* Ti₂NiAu in P4mm, tetragonal, biaxially strained by +2.4% in the (100) plane, cell otherwise fixed: SCAN electronic DOS in a window of about ±0.2 eV centered on the Fermi energy 0.770 states/eV per atom, mean Fermi speed 2.833 10⁵ m/s
* Ba₂Hg₃Ga in Pmm2, orthorhombic: DFT-PBEsol (remark: doubtful) electronic DOS in a window of about ±0.2 eV centered on the Fermi energy 0.565 states/eV per atom
* Ti6IrBi in Pm-3, +1.5% biaxial strain in the (001) plane: DFT-r2SCAN electronic DOS in a window of about ±0.2 eV centered on the Fermi energy 1.013 states/eV per atom, E_strained − E_unstrained 6.073 meV atom⁻¹, mean biaxial stress (tension positive) 3.669 GPa
* TiIn₃ in I4/mmm, tetragonal: DFT-HSE06 electronic DOS in a window of about ±0.2 eV centered on the Fermi energy 0.371 states/eV per atom, mean Fermi speed 6.207 10⁵ m/s, Voigt–Reuss–Hill shear modulus 46.04 GPa, VRH Young's modulus 116.7 GPa, elastic stiffness c11 137.3 GPa, elastic stiffness c12 79.98 GPa
* CeIrSi₃ in I4mm, tetragonal, at the lattice parameters of LuIrSi₃: DFT-r2SCAN electronic DOS in a window of about ±0.2 eV centered on the Fermi energy 0.820 states/eV per atom
* Ta₂MoSe₄Te₂ in P3m1, trigonal: HISS electronic DOS in a window of about ±0.2 eV centered on the Fermi energy 0.530 states/eV per atom
* NbAuAl₂ in P4/mmm, tetragonal, -2% (100) biaxial strain: optB88-vdW electronic DOS in a window of about ±0.2 eV centered on the Fermi energy 0.378 states/eV per atom, mean Fermi speed 4.546 10⁵ m/s, E_strained − E_unstrained 9.079 meV atom⁻¹, mean biaxial stress (tension positive) -4.383 GPa
* Rh₄GaAlSn₂ in Pmmm, orthorhombic, at the lattice parameters of Co₄GaAlSn₂: DFT (LDA) electronic DOS in a window of about ±0.2 eV centered on the Fermi energy 0.703 states/eV per atom
* Co₂PtPd in P4/mmm, tetragonal: r2SCAN+rVV10 electronic DOS in a window of about ±0.2 eV centered on the Fermi energy 0.777 states/eV per atom, mean Fermi speed 3.892 10⁵ m/s, spin polarization around the Fermi energy -62.50 %, largest atomic spin magnetic moment 2.198 Bohr magnetons
* IrNiSb in P4/nmm: HSEsol electronic DOS in a window of about ±0.2 eV centered on the Fermi energy 0.088 states/eV per atom
* Mo₃WN₄ in P-6m2, hexagonal, +1.6% [11-20] uniaxial strain: MGGAC electronic DOS in a window of about ±0.2 eV centered on the Fermi energy 0.526 states/eV per atom
* Hg₄SeTe₃ in R-3m, rhombohedral: PBEsol+U (remark: doubtful) electronic DOS in a window of about ±0.2 eV centered on the Fermi energy 0.520 states/eV per atom